First-principles data

Compound & Case & Theory & Remark & Result \\
\hline
clean Cu(111) surface & reaction TiI4 → TiI3* + I* at a full inhibitor layer of aniline (bound by aniline → C6H6N* + ½ H2; 5.4 per nm²), supercell area 1.48 nm², p_gas = 10 Pa & transition-state theory on rev-vdW-DF2//r²SCAN+rVV10 & not checked against measurements; from a constrained structure, not a true saddle; its electronic state is in doubt; the final products' energy is unknown; with estimated vibrations & log10 of net reaction events per site per second at 250 °C, disregarding competing reactions -37.8; log10 of net reaction events per site per second at 400 °C, disregarding competing reactions -29.5; log10 of net reaction events per site per second at 550 °C, disregarding competing reactions -24.2 \\
TiN (100), bare & reaction [C4H9S]* + CCTBA → [C4H9S]Co2(CO)5(C6H10)* + CO (CCTBA = dicobalt hexacarbonyl tert-butylacetylene) at a full inhibitor layer of butanethiol (bound by BuSH → C4H9S* + ½ H2; 5.6 per nm²), supercell area 1.78 nm², p_gas = 10 Pa & transition-state theory on r²SCAN+rVV10 & not checked against measurements; from a constrained structure, not a true saddle; its electronic state is in doubt; the final products' energy is unknown; the reference layer relaxed to a lower form; with estimated vibrations & log10 of net reaction events per site per second at 150 °C, disregarding competing reactions -70.5; log10 of net reaction events per site per second at 250 °C, disregarding competing reactions -57.4; log10 of net reaction events per site per second at 350 °C, disregarding competing reactions -48.5 \\
bare Mo(110) & reaction [C4H9S]* + MoO2Cl2 → Cl* + [C4H9S]MoO2Cl* at a full inhibitor layer of butanethiol (bound by BuSH → C4H9S* + ½ H2; 5.9 per nm²), less one molecule per cell,, 1.54 nm² cell, gas at 10 Pa & transition-state theory on optB88-vdW//r²SCAN+rVV10 & not checked against measurements; from a constrained structure, not a true saddle; the adsorbed precursor is ionized, so this holds only at about one per cell; the top may be a constrained point on the way into the layer; the top of the way in, as none of the reaction's own was located; with estimated vibrations & log10 of net reaction events per site per second at 250 °C, disregarding competing reactions 0.2; log10 of net reaction events per site per second at 400 °C, disregarding competing reactions 0.0; log10 of net reaction events per site per second at 550 °C, disregarding competing reactions 0.0 \\
amorphous HfO2 with 6.7 OH per nm² & reaction O-[C3H9Si]* + ZrCl4 → O-ZrCl3* + [C3H9Si]Cl at a full inhibitor layer of (dimethylamino)trimethylsilane (bound by SiMe3(NMe2) + H* → SiC3H9* + C2H7N; 2.5 per nm²), less one molecule per cell,, 1.19 nm² cell, gas at 10 Pa & transition-state theory on ωB97M-V//r²SCAN+rVV10 & not checked against measurements; one patch of a glass that a learned potential made; with estimated vibrations & log10 of net reaction events per site per second at 150 °C, disregarding competing reactions -14.7; log10 of net reaction events per site per second at 250 °C, disregarding competing reactions -9.4; log10 of net reaction events per site per second at 350 °C, disregarding competing reactions -5.8 \\
clean Ru(0001) surface & reaction RuO4 → RuO3* + O* at a full inhibitor layer of 1-octanethiol (bound by OctSH → C8H17S* + ½ H2; 5.7 per nm²), supercell area 1.57 nm², p_gas = 10 Pa & transition-state theory on r²SCAN+rVV10 & not checked against measurements; from a constrained structure, not a true saddle; other bonds change too; the adsorbed precursor is ionized, so this holds only at about one per cell; the inhibitors move aside, over an unknown barrier; the rate leaves out the wait in a deeper state, so may be far too fast; the top may be a constrained point on the way into the layer; with estimated vibrations & log10 of net reaction events per site per second at 150 °C, disregarding competing reactions 1.3; log10 of net reaction events per site per second at 250 °C, disregarding competing reactions 1.2; log10 of net reaction events per site per second at 350 °C, disregarding competing reactions 1.1 \\
α-cristobalite SiO2(101) with a surface Si-H density of 4.9 nm⁻² & reaction Ru(PhEt)(Et-chd) → RuC16H22(H)* (in which its Ru-C bond parts, with what it took from the surface in brackets; Ru(PhEt)(Et-chd) = (1-ethyl-1,4-cyclohexadiene)(ethylbenzene)ruthenium), supercell area 1.63 nm², p_gas = 10 Pa & transition-state theory on HSE06-D3(BJ)//r²SCAN+rVV10 & r2SCAN+rVV10 missed its lab check on sticking probabilities; a lower path may exist; the product can fall back, so it assumes a further step that takes 1 s; with estimated vibrations & log10 of net reaction events per site per second at 150 °C, disregarding competing reactions -12.0; log10 of net reaction events per site per second at 250 °C, disregarding competing reactions -9.8; log10 of net reaction events per site per second at 350 °C, disregarding competing reactions -9.2; log10 of net reaction events per site per second at 450 °C, disregarding competing reactions -9.8 \\
amorphous Al2O3 with 7.2 OH/nm² & reaction O-H* + SiCl4 → O-SiCl3* + HCl, supercell area 1.11 nm², p_gas = 10 Pa & transition-state theory on ωB97M-V//r²SCAN+rVV10 & r2SCAN+rVV10 missed its lab check on sticking probabilities; a lower path may exist; an adduct forms first, over the path's highest saddle; includes a surface proton's move; one patch of a glass that a learned potential made; other bonds change too; the slab has a lower form & log10 of net reaction events per site per second at 150 °C, disregarding competing reactions 4.2; log10 of net reaction events per site per second at 250 °C, disregarding competing reactions 3.9; log10 of net reaction events per site per second at 350 °C, disregarding competing reactions 3.3; log10 of net reaction events per site per second at 450 °C, disregarding competing reactions 2.9 \\
clean W(110) surface & reaction HfCl4 → HfCl3* + Cl* at a full inhibitor layer of (3-aminopropyl)triethoxysilane (bound by APTES → SiC7H18NO2* + C2H5O*; 1.3 per nm²), less one molecule per cell,, supercell area 1.48 nm², p_gas = 10 Pa & transition-state theory on r²SCAN+rVV10 & not checked against measurements; the product can fall back, so it assumes a further step that takes 1 s; with estimated vibrations & log10 of net reaction events per site per second at 150 °C, disregarding competing reactions -0.9; log10 of net reaction events per site per second at 250 °C, disregarding competing reactions -0.6; log10 of net reaction events per site per second at 350 °C, disregarding competing reactions -0.5 \\
amorphous MoO3 with 4.1 OH/nm² (model of the native oxide on Mo) & reaction O-H* + MoO2Cl2 → O-MoO2Cl* + HCl at a full inhibitor layer of ethanol (bound by EtOH + OH* → C2H5O* + H2O; 3.4 per nm²), less one molecule per cell,, supercell area 1.46 nm², p_gas = 10 Pa & transition-state theory on optB88-vdW//r²SCAN+rVV10 & not checked against measurements; a structure isn't fully relaxed; from a constrained structure, not a true saddle; one patch of a glass that a learned potential made; with estimated vibrations & log10 of net reaction events per site per second at 250 °C, disregarding competing reactions 1.2; log10 of net reaction events per site per second at 400 °C, disregarding competing reactions 0.7; log10 of net reaction events per site per second at 550 °C, disregarding competing reactions 0.4 \\
wurtzite-structure (B4) CoO(0001) with 5.7 bridging OH per nm², standing in for the native oxide of cobalt & reaction Ru(tmm)(CO)3 → C7H5O3Ru* + H* (by C-H scission, and then H2O leaves to the gas; Ru(tmm)(CO)3 = tricarbonyl(trimethylenemethane)ruthenium) at a full inhibitor layer of aniline (bound by aniline + OH* → C6H6N* + H2O; 3.6 per nm²), supercell area 1.40 nm², p_gas = 10 Pa & transition-state theory on rev-vdW-DF2//r²SCAN+rVV10 & not checked against measurements; an upper limit; assumes that the by-product leaves freely; from a constrained structure, not a true saddle; other bonds change too; the final products' energy is unknown; the product isn't quite the equation's; this method nearly closes the oxide's gap; with estimated vibrations & log10 of net reaction events per site per second at 150 °C, disregarding competing reactions -15.9; log10 of net reaction events per site per second at 250 °C, disregarding competing reactions -13.0; log10 of net reaction events per site per second at 350 °C, disregarding competing reactions -11.0 \\
hydroxylated wurtzite ZnO(0001), with 5.6 bridging OH per nm² & reaction HfCl4 → HfCl3* + Cl* at a full inhibitor layer of aniline (bound by aniline + OH* → C6H6N* + H2O; 4.9 per nm²), less one molecule per cell,, 1.44 nm² cell, gas at 10 Pa & transition-state theory on optB88-vdW//r²SCAN+rVV10 & not checked against measurements; a product has no bond to the surface, and might desorb; a surface atom is drawn up, over an unknown barrier; from a constrained structure, not a true saddle; other bonds change too; the polar slab has an unscreened field; the top may be a constrained point on the way into the layer; with estimated vibrations & log10 of net reaction events per site per second at 150 °C, disregarding competing reactions -6.4; log10 of net reaction events per site per second at 250 °C, disregarding competing reactions -5.4; log10 of net reaction events per site per second at 350 °C, disregarding competing reactions -4.7 \\
β-phase Si3N4 (0001) facet with areal densities [Si-H] = 6.0 nm⁻² and [NH] = 6.0 nm⁻² & reaction N-H* + Hf(NMe2)4 → N-Hf(NMe2)3* + HNMe2 (Hf(NMe2)4 = tetrakis(dimethylamido)hafnium), supercell area 1.50 nm², p_gas = 10 Pa & transition-state theory on HSE06-D3(BJ)//r²SCAN+rVV10 & r2SCAN+rVV10 missed its lab check on sticking probabilities & log10 of net reaction events per site per second at 150 °C, disregarding competing reactions -8.2; log10 of net reaction events per site per second at 250 °C, disregarding competing reactions -8.0; log10 of net reaction events per site per second at 350 °C, disregarding competing reactions -7.8; log10 of net reaction events per site per second at 450 °C, disregarding competing reactions -7.7 \\